Computed values

With r²SCAN, we obtain for Rh2ZnAl (Fm-3m) (remark: without LO-TO splitting) a highest optical phonon frequency at Γ of 304 cm-1. Calculations on SrTiF5 (No. 15) (at 6 GPa) with HSE06 yield a net magnetic moment μ of 0.1 μ_B/atom. Calculations on As2Te2Se (Immm) with LDA (VWN) yield an electronic density of states near the Fermi level (within about 0.2 eV) of 0.487 states/eV per atom. With PBEsol, we obtain for Y6O (No. 162) a lowest zone-center optical phonon frequency (negative if imaginary) of 99.05 cm-1, a ρph(300 K) in the ab plane of 94.04 uOhm cm, a phonon resistivity ρph parallel to c at room temperature of 46.44 uOhm cm, an electron-phonon coupling parameter of 0.598 and a 300 K electron mean free path of 2.011 nm.